Calculated properties

## PrRuSn (space group Pnma)
r²SCAN results
interband ε2 (3 eV): 14
interband ε2 (5 eV): 9.3

## tetragonal SnZr2Sb3 (space group P-4m2)
r²SCAN results
states at the Fermi level: 0.33 per eV per atom

## tetragonal Pt2Pd (space group I4/mmm)
r²SCAN results
mean interband ε2 from 800 to 2500 nm: 52

## orthorhombic Y3CaS4 (space group Pmmm)
r²SCAN results
colour CIELAB (L*): 84
colour CIELAB (a*): -4
colour CIELAB (b*): 54
colour CIELAB (C*): 54